* diamond cubic Si [Fd-3m], Zn-vacancy complex, charge -2, spin 1, about C3v symmetry, nucleus: Si with 4 Si at 2.36 to 2.37 Å, 3.98 Å from the atom with the most spin, mean of 6 alike: DD-PBE0 on HSE06 geometries (remark: rough, as it's sensitive to the k-mesh; the isotropic part lacks core polarization) isotropic hyperfine interaction with the ²⁹Si nucleus -10.6 MHz, ²⁹Si anisotropic HFCC A_aniso (A∥ = A_iso + 2A_aniso) -1.82 MHz